Formula & Case & Functional & Remark & CN_eff (cation layer 7 from the polarization's positive face) & CN_eff (cation layer 8 from the polarization's positive face) \\
\hline
substrate-free ZrO$_2$ film with a thickness of 8 cation layers, cut parallel to the (011) plane of the polar Pca21 crystal & polar c direction, ε$_∥$ = -3% (biaxial), both faces bare & r2SCAN+rVV10 & not checked against measurements; it may have no barrier to the lower form; only metastable & 6.3 & 5.3 \\